Calculated properties

With r²SCAN, we obtain for CuIr<sub>2</sub>Y<sub>2</sub> in Immm a resistivity rise at 300 K of 0.35 % per K, a resistivity at 77 K of 6.9 μΩ cm, a resistivity of 8nm wire along best of three axes at 300 K of 45 μΩ cm, a current weighted mean free path at 300 K of 5.3 nm, a Drude lifetime at 300 K of 9.1 fs and an electronic thermal conductivity by Wiedemann Franz at 300 K of 21 W/(m K). Calculations on InSb-IV in Cmcm with r²SCAN yield a resistivity rise at 300 K of 0.34 % per K, a resistivity at 77 K of 6.3 μΩ cm, a resistivity of 8nm wire along best of three axes at 300 K of 26 μΩ cm, a current weighted mean free path at 300 K of 5.4 nm, a Drude lifetime at 300 K of 4.3 fs and an electronic thermal conductivity by Wiedemann Franz at 300 K of 26 W/(m K).